First-principles data

| Crystal | Symmetry | Case | Theory | Remark | Result | experimental value |
|---|---|---|---|---|---|---|
| V2ScN2Br | P-6m2 | - | r²SCAN+rVV10 | - | mean density of states in a window of roughly ±0.2 eV centred on EF 0.703 states/eV per atom | - |
| GeTiO4 | P-42_1m | - | DFT-PBE | without LO-TO splitting | highest optical phonon frequency at Γ 773 cm^-1 | - |
| Mg4CdS4Te | R3m | - | PBEsol+D3(BJ) | - | incompressibility 54 GPa | - |
| europium palladium platinum arsenide EuPdPtAs2 | P4/nmm | - | DFT-PBE | - | highest spin magnetic moment among all atomic sites 6.496 Bohr magnetons | - |
| CoAg intermetallic | P-6m2 | - | DFT-PBE | - | magnetic moment per atom 0.86 μ_B/atom | - |
| ZrTiGe2O8 | I-4m2 | at the lattice parameters of HfZrGe2O8 | r²SCAN+rVV10 | - | calculated energy gap 2.95 eV | - |
| SnGeO4 | Cmmm | +3% biaxial strain in (010), no Poisson relaxation | DFT-PBE | without LO-TO splitting | highest optical phonon frequency at Γ 692 cm^-1 | - |
| manganese zinc telluride MnZnTe2 | R-3m | - | MACE-MPA-0 (machine-learned potential) | - | G_VRH 23.81 GPa; VRH-averaged elastic modulus E 61.57 GPa; C11 80.10 GPa; C12 29.07 GPa; C13 36.92 GPa; C33 80.36 GPa | - |
| BiSbTe3 | - | isolated sheet | TPSS | - | electron effective mass m* 0.10 m₀ | - |
| vanadium nickel gallium silicide V4Ni4GaSi3 | P-43m | at the lattice parameters of V4Ni4SnSi3 | DFT-PBE | doubtful | mean density of states in a window of roughly ±0.4 eV centred on EF 0.905 states/eV per atom; near-EF spin polarization 67.08 % | - |
| cobalt platinum ruthenium silicide CoPt2RuSi4 | Pm | at p = 6 GPa | DFT (LDA) | - | mean density of states in a window of roughly ±0.2 eV centred on EF 0.302 states/eV per atom; highest spin magnetic moment among all atomic sites 0.002 Bohr magnetons | - |
| CuAu-ordered InGaP2 | P-4m2 | - | PBEsol+D3(BJ) | - | calculated energy gap 1.04 eV | InGaP2 (phase not stated): band gap = 1.86 eV (lattice-matched to GaAs; varies with ordering) |